Rh4ZnGe2 (P4/mmm), Cd-on-Zn substitution, on 1 of 4 sublattice sites by r2SCAN+rVV10 (remark: doubtful: it includes the strain energy of another functional's geometry) -> energy of substitution 1.5 eV
Hf2AlN MAX phase (P63/mmc), neutral antisite N on the Al sublattice, 32-atom cell, μ_i = μ_i(pure element) by HSE06 hybrid DFT (remark: doubtful: it includes the strain energy of another functional's geometry) -> defect formation enthalpy ΔH_f 1.7 eV